Q: What does PBEsol ΔSCF on r2SCAN geometries give for Ca on Y's site next to interstitial H in cubic Y2O3 in Ia-3 (charge 0, on the Y site with 6 O at 2.28 Å, atom: Y with 6 O at 2.23 to 2.34 Å and 1 H at 2.36 Å, 2.4 Å from the defect) (remark: such values missed their lab check, which had only other elements)?
A: The ΔEB(Y 3d) relative to the same site in the perfect lattice is 0.06 eV and the Y 3d core-level binding energy shift relative to the average over Y sites in the perfect crystal is 0.03 eV.